crystal, case, functional, remark, "log10 of the equilibrium site occupancy (fraction of sites) by the intact molecule at 400 °C, neglecting reactions"
"W (110), bare", "MoOF4 adsorbed on a full inhibitor layer of (dimethylamino)trimethylsilane (bound by SiMe3(NMe2) → SiC5H14N* + ½ H2; 2.0 per nm²), 1.48 nm² supercell, gas pressure 10 Pa", transition-state theory on rev-vdW-DF2//r2SCAN+rVV10, not checked against measurements; with estimated vibrations, -4.1